{"formula": "Sr3Bi2", "sg": "P-3m1", "case": "(11-20) surface, 8.4 Å film", "xc": "HSE06", "avg. NN distance r_NN [Å]": 3.310, "geometric slab thickness excluding atomic radii [Å]": 5.973, "min. internuclear distance [Å]": 3.270}
{"formula": "BaMg2Au intermetallic", "sg": "Cmcm, No. 63", "case": "(001) slab, 12.6 Å slab", "xc": "r2SCAN", "avg. NN distance r_NN [Å]": 2.925, "geometric slab thickness excluding atomic radii [Å]": 11.26, "min. internuclear distance [Å]": 2.759}
{"formula": "Ru2PtCuAl2 intermetallic", "sg": "Cmmm, No. 65", "case": "(100) slab, 8.3 Å slab", "xc": "r2SCAN", "avg. NN distance r_NN [Å]": 2.555, "geometric slab thickness excluding atomic radii [Å]": 6.396, "min. internuclear distance [Å]": 2.525}
{"formula": "HfCo6Si6 (hafnium cobalt silicide)", "sg": "P6/mmm, No. 191", "case": "(10-11) slab, 7.3 Å slab", "xc": "r2SCAN", "avg. NN distance r_NN [Å]": 2.320, "geometric slab thickness excluding atomic radii [Å]": 6.099, "min. internuclear distance [Å]": 2.242}